Calculations on HgTiNSb [P3m1] with PET-MAD-S 1.6 (machine-learned potential) (remark: doubtful: it relaxed to a cell whose proportions differ from the given one's by over 8%; without LO-TO splitting) yield a highest-frequency Γ mode without LO–TO splitting of 768 1/cm.
With PBE, we obtain for Y₂TaNbO₈ [C222] (-1.2% uniaxial strain along [001]) (remark: doubtful) a hole effective mass (harmonic mean over directions) of 2.959 m0.
With GW (G0W0 from PBE), we obtain for tetragonal yttrium oxychloride [P4/nmm] a theoretical energy gap of 6.68 eV.
Calculations on BaFCl [F4̄3m] with RPBE yield a theoretical smallest direct gap of 6.586 eV.
With HSE06@PBE, we obtain for CuPt-ordered InAlP₂ (at 0.5 GPa) a theoretical energy gap of 2.05 eV. Experiment gives Al0.5In0.5P (alloy, F-43m) a smallest direct gap of 2.61 eV (film, 6e+17 carriers per cm³, p-type cladding layer in laser structure, photoreflectance).
With PET-OMat-S (machine-learned potential), we obtain for a sheet of Cu2WS4 (+4% uniaxial strain in its plane, at right angles to a shortest lattice vector) a strain energy Es of 10.47 meV per atom and a uniaxial membrane stress (negative in compression) of 1.889 N/m.
With PBEsol, we obtain for a sheet of ScTeCl an a of 3.861 Å, an average nearest-neighbor distance of 2.707 Å, a distance between the outermost atomic planes of 3.144 Å, a minimum first-shell coordination distance d_min of Te of 2.795 Å and a maximum first-shell Te–neighbour separation r_max of 2.795 Å.
Calculations on calcite-type iron borate (spins ferromagnetic) with r2SCAN yield a magnetic moment per atom of 1.00 μB/atom.
With PBEsol, we obtain for HfWSiGeO₈ [Imm2] a V/N of 10.2 Å^3/atom.
Calculations on Sr₂ZrTiO₆ [P4/mmm] (at 5 GPa) with PET-OMat-S (machine-learned potential) yield a V/N of 13.0 Å^3/atom.
Calculations on Li₂PdH₄ [I4/mmm] (+1.5% biaxial strain in the (001) plane) with r2SCAN yield a strain energy Es of 0.675 meV per atom and a mean in-plane stress (negative in compression) of 1.353 GPa.
Calculations on TiNbGe₂Si₂ [C2] (+1% uniaxial strain along [100], other dimensions held) with PET-MAD-S 1.6 (machine-learned potential) yield a strain energy Es of 1.193 meV per atom and a stress along the uniaxial loading direction (positive for tension) of 2.510 GPa.
Calculations on CoNiSi [P63/mmc] with PET-OMat-S (machine-learned potential) yield a V/N of 10.8 Å^3/atom.
Calculations on a sheet of WS2 (+1.5% uniaxial strain in its plane, at right angles to a shortest lattice vector) with PBEsol yield a theoretical energy gap of 0.00 eV.
Calculations on rubidium germanium iodide [Pm3̄m] with PBE+SOC yield a bulk elastic modulus of 18 GPa.
Calculations on NdFeNi₄ [P6̄m2] (-3.6% uniaxial strain along [0001]) with PBEsol yield a theoretical energy gap of 0.00 eV.
Calculations on Sn₂SiGeO₈ [Immm] (+3% biaxial strain in the (001) plane, other dimensions held) with PBE yield an average nearest-neighbor distance of 1.926 Å, a minimum first-shell coordination distance d_min of Ge of 1.914 Å and a maximum first-shell Ge–neighbour separation r_max of 2.035 Å.
With PET-MAD-S 1.6 (machine-learned potential), we obtain for Pb₂HfNbO₆ [R3m] (at 9 GPa) a V/N of 13.1 Å^3/atom.
Calculations on Y₆TaNbO₁₄ [C2/m] with PBE (remark: doubtful) yield a conduction-band effective mass of 2.53 m0.
Calculations on an isolated sheet of NdLaSe₆ (on the lattice of NdLaTe6) with HSE06 yield a magnetic moment per atom of 0.37 μB/atom.
Calculations on KBiZr2O6 [P4/mmm] with PBEsol yield a calculated density of 6.294 g/cm3, an average nearest-neighbor distance of 2.215 Å, an a of 4.104 Å, a unit cell dimension c of 8.248 Å and an average distance from the Bi site to its 12 nearest neighbors of 2.779 Å.
With LDA, we obtain for Hf3ZrO8 [Pmm2] (-1.5% biaxial strain in the (010) plane) a theoretical smallest direct gap of 4.283 eV.
Calculations on a sheet of MoSe2 (+0.5% uniaxial strain in its plane, at right angles to a shortest lattice vector) with HSE06 yield a theoretical energy gap of 2.04 eV.
With PBEsol, we obtain for an isolated sheet of tantalum disulfide a density of electronic states g(E) within roughly 0.2 eV on either side of the Fermi level of 0.729 states/eV per atom.
With rev-vdW-DF2, we obtain for CuGeO2 [P4mm] (at 1 GPa) a V/N of 13.6 Å^3/atom.
With GFN1-xTB (tight binding), we obtain for Ga₃AlO₆ [R32] (R32 order with 50% unlike pairs) an E − E(R3 ordering) of 6.346 meV per atom.
Calculations on PZT 50/50 [I4/m] (+2% biaxial strain in the (110) plane, other dimensions held) with PBEsol (remark: doubtful) yield a hole effective mass (harmonic mean over directions) of 0.500 m0.
With TPSS, we obtain for ruthenium a theoretical energy gap of 0.00 eV. In the lab, it shows a band gap of 0 eV (hexagonal, a metal, no gap).
Calculations on lutetium fluoride [P3̄m1] (+1.2% biaxial strain in the (0001) plane) with PBE yield a strain energy Es of 1.933 meV per atom and a mean in-plane stress (negative in compression) of 2.482 GPa.
Calculations on Co₂PdPtNi₂ [P3m1] (+1.6% uniaxial strain along [0001]) with PBE yield a magnetic moment per atom of 0.93 μB/atom.
Calculations on iron ditelluride [P3̄m1] with r2SCAN (remark: doubtful: it includes the strain energy of another functional's geometry) yield a ΔE relative to Pnnm of 116.4 meV per atom.
Calculations on Ba₂ZrTiO₆ [Amm2] with WC (remark: doubtful) yield a hole effective mass (harmonic mean over directions) of 1.218 m0.